DFT results

| Compound | Symmetry | Functional | Formation energy from the elements [eV atom⁻¹] |
|---|---|---|---|
| Ti₅As₃ | Pnma, No. 62 | DFT (r2SCAN) | -0.98 |